First-principles data

r2SCAN+rVV10 predicts that monoclinic In2Te3 (indium telluride) [No. 12] has a plasma frequency ωp of 0.67 eV, a vF,rms of 2.16 ×10⁵ m/s, a ρλ of 261 ×10⁻¹⁶ Ω m², a plasma frequency along the direction where it is lowest of 0.62 eV, a plasma frequency along the direction where it is highest of 0.74 eV and a resistivity scaling figure of merit ρλ for the best axis of 233 ×10⁻¹⁶ Ω m².
r2SCAN+rVV10 gives tetragonal Sn-Bi compound SnBi [No. 129] a closest Sn–Bi contact distance of 3.10 Å.
r2SCAN meta-GGA gives tetragonal Mg-Nb-Rh compound MgNb2Rh3 [No. 123] a Nb 4d orbital occupancy per atom of 4.1, a centre of gravity of the occupied Nb 4d states with respect to the Fermi energy of -2.69 eV, a Rh 4d orbital occupancy per atom of 8.4 and a centre of gravity of the occupied Rh 4d states with respect to the Fermi energy of -2.88 eV.
r2SCAN meta-GGA predicts that rhombohedral Mg-Sn compound Mg3Sn4 [No. 166] (remark: elastically unstable) has a density ρ of 5.14 g/cm3.
r2SCAN + SOC gives orthorhombic Cs2Al2Si3O10 [No. 43] a band gap Eg including spin-orbit coupling (r2SCAN) of 5.56 eV.
r2SCAN meta-GGA predicts that hexagonal Cr2AsSe [No. 187] has a net magnetization of 1.75 μB/atom.
r2SCAN meta-GGA gives tetragonal Sc2TaMn5B2 (scandium tantalum manganese boride) [No. 127] an avg. Bader vol. (Sc) of 10.4 Å³, an avg. Bader vol. (Ta) of 18.1 Å³, an avg. Bader vol. (Mn) of 13.9 Å³ and an avg. Bader vol. (B) of 11.1 Å³.
r2SCAN meta-GGA gives orthorhombic Pd-Au-Bi compound PdAu2Bi [No. 59] a smallest gold–gold separation d_min of 2.82 Å, a closest Pd–Au contact distance of 2.83 Å and a closest Pd–Bi contact distance of 2.95 Å.
r2SCAN meta-GGA gives Au5Sb [Cmmm] a lightness (L*) of 88, an a* (CIELAB colour) of -2, a b* of 8 and a colour coordinate C* (CIELAB) of 8.
r2SCAN+rVV10 gives monoclinic C14H10N4 [No. 14] a calculated energy gap of 4.31 eV.
r2SCAN+U predicts that orthorhombic FrCrVF6 (francium chromium vanadium fluoride) [No. 74] has a DOS at the Fermi level of 0.16 per eV per atom.
r2SCAN meta-GGA gives orthorhombic Hf-Ti-In compound Hf2Ti3In3 [No. 71] a DOS at the Fermi level of 0.51 per eV per atom.